With TPSS, we obtain for RhAg (#221) a formation energy per atom of 0.5 eV/atom.
Calculations on Ti3Ru4Ir (#166) with PET-MAD-S 1.6 (machine-learned potential) yield a formation energy per atom of -0.6 eV/atom.
Calculations on BeZn3S2TeSe (#38) with rSCAN (remark: doubtful: it includes the strain energy of another functional's geometry) yield a formation energy per atom of -0.8 eV/atom.
With GGA-PBEsol, we obtain for MoNiGa (#74) a formation energy per atom of -0.3 eV/atom.
Calculations on Hf5ZrO3 (#157) with HSE yield a formation energy per atom of -1.8 eV/atom.
With r²SCAN, we obtain for Au3Ga2B (#25) a formation energy per atom of 0.2 eV/atom.
Calculations on Hf2B3C (#44) with GGA-PBEsol yield a formation energy per atom of -0.7 eV/atom.
With DFT-LDA, we obtain for aluminium monotelluride (#194) a formation energy per atom of -0.2 eV/atom.
Calculations on Pb5SSe2Te2 (R-3m) with r²SCAN yield a formation energy per atom of -0.6 eV/atom.
Calculations on AlInGa4P2As4 (#21) with PBEsol+D3 yield a formation energy per atom of -0.3 eV/atom.
Calculations on Pd2MgCu3 (P4/mmm) with PET-OMAD-S (machine-learned potential) yield a formation energy per atom of -0.1 eV/atom.
With HSE, we obtain for Cu4HgO5 (#87) a formation energy per atom of -0.1 eV/atom.